Simulation summary

Compound; Case; Functional; Remark; Energy change on reactive adsorption of the gas-phase molecule (negative if exothermic) [eV]
adsorbed SiH2Cl2 on unpassivated Si(100) with a p(2×2) buckled-dimer reconstruction; coverage 0.85 per nm², reacted: split into SiH2Cl (on Si) and Cl (on Si), 1 Si-Cl bond opened; RPBE-D3//r2SCAN+rVV10; "the same calculation in r2SCAN+rVV10 missed its lab check; other products may be lower"; -2.09